Computed values

orthorhombic La2Te3 (lanthanum(III) telluride) (space group Pnma) by r2SCAN+rVV10 -> occupation n_5d per La atom 1.9, occupation n_4f per La atom 0.2, band center ε_4f − E_VBM of occupied La states -1.44 eV, occupation n_5s per Te atom 1.7, band center ε_5s − E_VBM of occupied Te states -10.48 eV, occupation n_5p per Te atom 4.5
cubic Al2NiZr3C (space group Fd-3m) by DFT-r2SCAN -> occupation n_4d per Zr atom 3.0, normalized first moment of the occupied Zr 4d projected density of states about EF -2.19 eV, occupation n_3d per Ni atom 8.8, normalized first moment of the occupied Ni 3d projected density of states about EF -2.06 eV, occupation n_3p per Al atom 2.5, normalized first moment of the occupied Al 3p projected density of states about EF -2.86 eV
orthorhombic V3CSb (space group Cmcm) by DFT-r2SCAN -> occupation n_5p per Sb atom 3.6, normalized first moment of the occupied Sb 5p projected density of states about EF -4.36 eV
monoclinic Ga2CuSe3Br (space group Cm) by r2SCAN+rVV10 -> occupation n_3d per Cu atom 9.8, band center ε_3d − E_VBM of occupied Cu states -1.76 eV, occupation n_4s per Ga atom 1.0, band center ε_4s − E_VBM of occupied Ga states -8.17 eV, occupation n_4p per Ga atom 1.7, occupation n_4p per Se atom 4.5
Rb2CdZnP2 (space group P-6m2) by r2SCAN+rVV10 -> occupation n_3p per P atom 4.7, band center ε_3p − E_VBM of occupied P states -2.21 eV
orthorhombic Pd4Ca3P4 (space group Pmmm) by DFT-r2SCAN -> occupation n_4d per Pd atom 9.3, normalized first moment of the occupied Pd 4d projected density of states about EF -3.52 eV, occupation n_3p per P atom 4.1, normalized first moment of the occupied P 3p projected density of states about EF -3.76 eV
monoclinic Cd2SrCs2S4 (space group C2/m) by r2SCAN+rVV10 -> occupation n_5p per Cs atom 6.0, band center ε_5p − E_VBM of occupied Cs states -7.89 eV, occupation n_4d per Cd atom 10, band center ε_4d − E_VBM of occupied Cd states -7.79 eV, occupation n_3p per S atom 5.3, band center ε_3p − E_VBM of occupied S states -1.42 eV
hexagonal Al2Pd3La (space group P6/mmm) by DFT-r2SCAN -> occupation n_5d per La atom 2.1, normalized first moment of the occupied La 5d projected density of states about EF -2.68 eV, occupation n_4f per La atom 0.2, normalized first moment of the occupied La 4f projected density of states about EF -2.27 eV, occupation n_4d per Pd atom 9.3, normalized first moment of the occupied Pd 4d projected density of states about EF -3.77 eV
monoclinic TiFeLaCaO6 (space group Pc) by r2SCAN+U -> occupation n_3d per Ti atom 1.9, band center ε_3d − E_VBM of occupied Ti states -3.18 eV, occupation n_2p per O atom 5.0, band center ε_2p − E_VBM of occupied O states -2.24 eV
Ir3Zn2Si (space group Cmmm) by DFT-r2SCAN -> occupation n_5d per Ir atom 8.3, normalized first moment of the occupied Ir 5d projected density of states about EF -3.29 eV, occupation n_3d per Zn atom 10, normalized first moment of the occupied Zn 3d projected density of states about EF -7.42 eV, occupation n_3p per Si atom 2.9, normalized first moment of the occupied Si 3p projected density of states about EF -5.72 eV
cubic WCu3Te4 (space group P-43m) by r2SCAN+rVV10 -> occupation n_5p per Te atom 4.4, normalized first moment of the occupied Te 5p projected density of states about EF -4.25 eV
monoclinic Au3PtZr4 (space group Cm) by DFT-r2SCAN -> occupation n_4d per Zr atom 3.0, normalized first moment of the occupied Zr 4d projected density of states about EF -2.43 eV, occupation n_5d per Pt atom 8.8, normalized first moment of the occupied Pt 5d projected density of states about EF -4.05 eV, occupation n_5d per Au atom 9.4, normalized first moment of the occupied Au 5d projected density of states about EF -5.66 eV